Al4GeO8 (space group C2/m) by GGA-PBEsol (remark: without LO-TO splitting) => highest phonon wavenumber at q = 0 (without LO–TO splitting) 879 cm⁻¹
ThOS (space group P4/nmm) by r²SCAN => lattice parameter a 3.977 angstrom, lattice constant c 6.772 angstrom [experiment: a = 3.973, c = 6.733 Å (PbFCl type, single crystal)]
MgSc4CdAl2 (space group R-3m), neutral Al antisite on the Cd site, 32-atom simulation cell, with respect to the elemental phases by GGA-PBE (remark: doubtful: it includes the strain energy of another functional's geometry) => E_f -0.51 eV
argutite (GeO2), (100) surface, thickness t = 6.7 Å by HSE06@PBE => theoretical minimum direct band gap 3.846 eV [experiment: bulk GeO2 (rutile, P42/mnm): band gap 4.68 eV]